Computed values

Sc3Zr2N4 (space group C2/m, no. 12), elements: metals; r²SCAN; minimum swap energy ΔE_swap over pairs of unlike atoms: -0.05 eV
HfTi3N2 (space group Amm2, no. 38), elements: metals; r²SCAN; minimum swap energy ΔE_swap over pairs of unlike atoms: 0.01 eV